Formula  Symmetry  Method  Magnetic moment per atom [μ_B/atom]
ScCoSn  P6$_{3}$mc, no. 186  DFT-r2SCAN  0.00
NO2  P63mc  r²SCAN+D4  0.00
rhombohedral Ba₂CrO₆Ru  R3m  DFT-r2SCAN  0.00
Ta$_{2}$Cr$_{3}$Fe  R$\bar{3}$m, no. 166  DFT-PBEsol  0.21